{"formula": "Ca (calcium metal)", "case": "(110) thin film, thickness t ≈ 10 Å", "xc": "r²SCAN", "work function [eV]": 2.89}
{"formula": "K₂PdCl₄ (potassium palladium(II) chloride)", "sg": "No. 123", "case": "Sr substitutional on K, 1 of 8 replaced", "xc": "LDA", "remark": "doubtful", "net spin moment of the cell [μB]": 0.009, "largest spin moment on one atom [μB]": 0.001}
{"formula": "ScAlO₃", "sg": "No. 12", "xc": "BLYP", "remark": "doubtful", "hole mass (harmonic mean over directions) [m_e]": 2.250}
{"formula": "TiMo3Te8", "sg": "Pm", "case": "sheet, 2 layers", "xc": "PBE+D3(BJ)", "remark": "doubtful", "work function [eV]": 4.85}
{"formula": "kyanite (Al₂SiO₅)", "case": "Ga substitutional on Si (site 2 of 2), 1 of 4 replaced", "xc": "r²SCAN", "net spin moment of the cell [μB]": 1, "largest spin moment on one atom [μB]": 0.417}
{"formula": "RuNiGeSi", "sg": "P21/m", "xc": "SevenNet-0 (machine-learned potential)", "bulk modulus [GPa]": 167}
{"formula": "Ge₄S₂SeTe", "sg": "No. 6", "xc": "GLLB-SC", "remark": "doubtful", "mean electron effective mass [electron masses]": 0.27}
{"formula": "GaAl4As5", "sg": "Cm", "xc": "r2SCAN+D4", "hole mass (harmonic mean over directions) [m_e]": 0.241}